Computed values

When the reaction AlCl3 → AlCl* + Cl* + Cl* (in which further bonds part too) on bare Mo(110) (1.12 nm² cell) is calculated with r2SCAN+rVV10 (remark: the saddle may be that of another motion), the dTS(Al–Cl) of the bond cleaved in the reaction is 2.21 Å and the lower limit on the imaginary-mode wavenumber at the TS is 59 1/cm.